Compound & Space group & Method & Modulus of rigidity (G) [GPa] & Young's modulus [GPa] \\
\hline
AgBeCdInPo$_4$ & I$\bar{4}$ & DFT (r2SCAN) & 14 & 38 \\
Na$_2$Ca$_2$N (sodium calcium nitride) & P$\bar{3}$m1 & r2SCAN+rVV10 & 9 & 23 \\